{"formula": "tantalum molybdenum silicide TaMo₄Si₃", "sg": "I4/mcm", "xc": "r2SCAN", "D(EF) with spin-orbit interaction [per eV per atom]": 0.59}
{"formula": "Ca-Ir-Cu compound Ca₃IrCu₂", "sg": "Pnma", "case": "recoil-free γ-ray resonance absorption by iridium-193", "xc": "r2SCAN", "iridium isomer shift referenced to metallic iridium [mm/s]": 1.96}
{"formula": "TiVWMn", "sg": "F-43m", "xc": "r2SCAN", "magnetization M [μ_B/atom]": 0.44}
{"formula": "Ba-Ir-Pd compound Ba₁₂IrPd₆", "sg": "R-3", "xc": "r2SCAN", "avg. Bader charge (Ba) [e]": 1.02, "avg. Bader charge (Ir) [e]": -2.01, "avg. Bader charge (Pd) [e]": -1.70}
{"formula": "magnesium iron phosphide MgFe₄P₁₂", "sg": "Im-3", "xc": "r2SCAN", "CIE 1976 lightness": 72, "a*": 0.00, "CIE b*": -4, "C*": 4}
{"formula": "rubidium bismuth oxide Rb₃BiO₃", "sg": "P2₁3", "xc": "r2SCAN", "Bi–O nearest-neighbor distance [angstrom]": 2.06, "Rb–O nearest-neighbor distance [angstrom]": 2.75}
{"formula": "RaPb(BO3)2", "sg": "R-3", "xc": "r²SCAN shifted to the HSE06 gap", "refractive index extrapolated to infinite wavelength": 1.84, "high-frequency relative permittivity": 3.40, "refractive index at a wavelength of 589 nm": 1.89, "static electronic birefringence": 0.109, "birefringence at a wavelength of 589 nm": 0.129, "Abbe's number": 23}
{"formula": "lanthanum cerium nickel germanide LaCeNi₂Ge₄", "sg": "Amm2", "xc": "r2SCAN", "V/N [Å3/atom]": 19.0}
{"formula": "ordered Hf₀.₅Zr₀.₅Pd", "sg": "P4/mmm", "xc": "r2SCAN", "Hf–Pd nearest-neighbor distance [angstrom]": 2.88, "Zr–Pd nearest-neighbor distance [angstrom]": 2.88}
{"formula": "S1 Te1 U1", "sg": "Pnma", "xc": "r2SCAN", "avg. Bader charge (U) [e]": 1.95, "avg. Bader charge (Te) [e]": -0.84, "avg. Bader charge (S) [e]": -1.11}
{"formula": "B1 F5 V1", "sg": "C2/c", "xc": "r²SCAN+U", "electron effective mass m* [m0]": 2.40}
{"formula": "MgGa4Al4", "sg": "I4/mmm", "xc": "r2SCAN", "plasma energy [eV]": 9.97, "Fermi velocity vF (rms) [×10⁵ m/s]": 13.8, "product of resistivity and mean free path [×10⁻¹⁶ Ω m²]": 7.15, "minimum unscreened plasma frequency [eV]": 9.56, "highest plasma frequency ωp in any direction [eV]": 10.74, "resistivity–mean free path product along the best axis [×10⁻¹⁶ Ω m²]": 6.28}